Simulation summary

Formula	Symmetry	Case	Method	Remark	Result
Ca2PdZnP2	P-6m2	-	rVV10	-	energy of formation -0.87 eV per atom
As<sub>2</sub>Cs<sub>4</sub>Zn	R-3m	-	PBEsol	doubtful	mean electronic relative permittivity 5.447; long-wavelength refractive index (mean over directions) 2.334
Mo<sub>4</sub>Rh	R-3m	-	PBEsol+DMFT	-	largest lasting moment of a d shell in the paramagnet 0.125 μB; largest instantaneous moment of a d shell 1.756 μB; mass enhancement of the quasiparticles 1.142
Hf<sub>2</sub>N<sub>5</sub>TaW<sub>2</sub>	P3m1	in the Ti<sub>2</sub>TaW<sub>2</sub>N<sub>5</sub> lattice	HSEsol+SOC	-	theoretical band gap 0.00 eV